First-principles data

- FePO4 (space group P-1), neutral oxygen vacancy (site 3 of 4), simulation box of 36 atoms: HSE06 hybrid DFT calculated widest gap near the Fermi level 2.547 eV, calculated gap between filled and empty levels 2.547 eV, net spin moment of the cell 0.000 μB, largest spin moment on one atom 4.102 μB
- Mo6C2AsP (space group Amm2): DFT-LDA density of states within about 0.4 eV of the Fermi level 0.708 states/eV per atom